Simulation summary

Calculations on FeMn2Rh3 (space group P4/mmm, tetragonal) with DFT-r2SCAN yield a magnetization of 1.87 T and a spin polarization P at the Fermi energy of 72 %.